DFT results

AgSi [P21/m] by HSE06 hybrid DFT (remark: doubtful: it includes the strain energy of another functional's geometry) → energy of formation 0.32 eV per atom
La2SeO5 [Aem2] by r2SCAN+D3(BJ) → energy of formation -2.78 eV per atom
Mn2Fe2HfZrSi4 [C222] by r2SCAN meta-GGA → energy of formation -0.58 eV per atom
HfPt2 [I4/mmm] by HSE06 hybrid DFT → energy of formation -1.20 eV per atom
In4AlAs3Sb2 [R3m] by DFT (PBEsol) → energy of formation -0.13 eV per atom
Sc6InGa2S3 [C2/m] by DFT-LDA (remark: doubtful: it includes the strain energy of another functional's geometry) → energy of formation -1.32 eV per atom
Ba2GeS4 [P21/m] by DFT (PBEsol) → energy of formation -1.53 eV per atom
SrCu2Te2 [I4/mmm] by r2SCAN meta-GGA → energy of formation -0.73 eV per atom
TiVGe [Ima2] by r2SCAN meta-GGA → energy of formation -0.41 eV per atom
In2GaN3 [Cmc21] by DFT (PBEsol) → energy of formation -0.16 eV per atom
bridgmanite (MgSiO3) [Pnma] by PBEsol+D3(BJ) → energy of formation -2.89 eV per atom [lab value: formation enthalpy -1445.1 kJ/mol, or -2.9955 eV/atom (perovskite (orthorhombic), 298 K)]
KAuO [I4/mmm] by r2SCAN meta-GGA → energy of formation -0.96 eV per atom